First-principles data

PtSbAs [P213, cubic] / HSE06 / electron band mass 0.10 mₑ
Pb2CdTe3 [Immm, orthorhombic], (001)-oriented surface, 13.2 Å thick film / HISS / VBM depth below vacuum 4.96 eV
Y2Pd5Si2 [P4/mmm, tetragonal], neutral vacant Y site (VY) (12-fold site), pure-element reservoirs, 36-atom supercell / PBEsol (remark: doubtful) / energy of formation 4.51 eV
BaMnIrAs2 [I-4m2, tetragonal], (100)-oriented surface, 7.9 Å thick film / HSE06 (remark: not the ground state) / mean density of states in a window of roughly ±0.2 eV centred on EF 0.259 states/eV per atom / largest on-site spin moment 4.066 Bohr magnetons
Ca3Pt4Ga2 [C2/m, monoclinic], (001)-oriented surface, 16.9 Å thick film / r2SCAN / WF 2.93 eV
Au9Cu8Ag [Cm, monoclinic], well-separated dopants / PBEsol (remark: doubtful: the cell, or its vacuum, may be too small for this result) / pair interaction energy E_int (negative values indicate attraction) 0.083 eV
Mg2CdY3Cu3 [Amm2, orthorhombic] / PET-MAD-S 1.6 (machine-learned potential) / vt (polycrystal) 2.208 km/s / Debye temperature from elastic wave velocities 265.9 K
L12 Fe3Al [Pm-3m, cubic] / PBEsol / mean density of states in a window of roughly ±0.4 eV centred on EF 0.726 states/eV per atom / spin polarization ratio near the Fermi energy -21.42 % / isotropic shear modulus μ (Hill approximation) 56.24 GPa / VRH-averaged elastic modulus E 152.8 GPa / C11 193.5 GPa / C12 173.2 GPa [experiment: Fe3Al (Fm-3m): Young's modulus = 140 GPa]
CsCrTe2 [R3m, rhombohedral], neutral Te-on-Cr antisite (TeCr), 28 atoms/cell / HSE06 / theoretical max. energy gap near EF 0.860 eV / theoretical E_LUMO − E_HOMO 0.000 eV / total spin magnetic moment of the cell 19 Bohr magnetons / largest on-site spin moment 3.550 Bohr magnetons
rhombohedral graphite (C), P on a lattice site (PC), substitution level 1/50 / PET-OMat-S (machine-learned potential) (remark: doubtful: it includes the strain energy of another functional's geometry) / substitution energy 2.95 eV
KNaPH [P3m1, trigonal], (11-20)-oriented surface, 14.9 Å thick film / TM / VBM depth below vacuum 2.86 eV
Cr3Fe2Ir4 [Immm, orthorhombic] / PBEsol (remark: not the ground state; doubtful: the cell and its end members may not have kept one structure) / ΔE_mix vs. I4/mmm Fe5Ir4 and I4/mmm Cr5Ir4 -39.17 meV atom⁻¹
CoAuSn6 [R-3], Pt substituting for Au, 1 in 4 / PBEsol / mean density of states in a window of roughly ±0.4 eV centred on EF 0.558 states/eV per atom
AgZn2Ga [R3m, rhombohedral], (11-20)-oriented surface, 8.7 Å thick film / PBEsol (remark: doubtful) / mean density of states in a window of roughly ±0.2 eV centred on EF 0.319 states/eV per atom
WIr2Ga [P4/mmm, tetragonal], (110)-oriented surface, 6.0 Å thick film / PBEsol / E_surf 2.83 J/m^2
CaHf3Pd12 [P4/mmm], Y substituting for Hf (site 1 of 2), 1 in 6 / PBEsol / substitution energy 0.21 eV